{"compound": "wurtzite ZnO", "space_group": "P63mc", "system": "N on O's site, charge +1, 2 unpaired electrons, no free-carrier scattering, 1e20 defects/cm³", "method": "r2SCAN + T-matrix and Boltzmann transport", "remark": "this method missed its lab check on dopants that give free carriers; the defect's scattering is probably a little low; leaves out scattering by the defect's spin or reorientation; sensitive to a small gap between the defect's levels", "mean phonon scattering rate at 1.5 THz due solely to defect-induced IFC changes [ns⁻¹]": 10, "mean phonon scattering rate at 2 THz due solely to defect-induced IFC changes [ns⁻¹]": 40, "mean phonon scattering rate at 3 THz due solely to defect-induced IFC changes [ns⁻¹]": 39, "mean phonon scattering rate at 4 THz due solely to defect-induced IFC changes [ns⁻¹]": 29}
{"compound": "4H-SiC", "space_group": "P6_3mc, No. 186", "system": "Mn substitutional on Si (Mn_Si), 4H, site Si_k, q = -1, 2S = 4, n_def = 1 × 10²⁰ cm⁻³, no phonon-carrier scattering", "method": "HSE06 (partly with r2SCAN force constants) + T-matrix and Boltzmann transport", "remark": "the same calculation in r2SCAN missed its lab check on dopants that give free carriers; the defect's scattering is probably a little low; leaves out scattering by the defect's spin or reorientation; rough, as its electronic state depends on the k-points", "mean phonon scattering rate at 2 THz due solely to defect-induced IFC changes [ns⁻¹]": 0.65, "mean phonon scattering rate at 3 THz due solely to defect-induced IFC changes [ns⁻¹]": 3.7, "mean phonon scattering rate at 4 THz due solely to defect-induced IFC changes [ns⁻¹]": 14, "mean phonon scattering rate at 6 THz due solely to defect-induced IFC changes [ns⁻¹]": 120, "mean phonon scattering rate at 8 THz due solely to defect-induced IFC changes [ns⁻¹]": 160, "mean phonon scattering rate at 12 THz due solely to defect-induced IFC changes [ns⁻¹]": 80}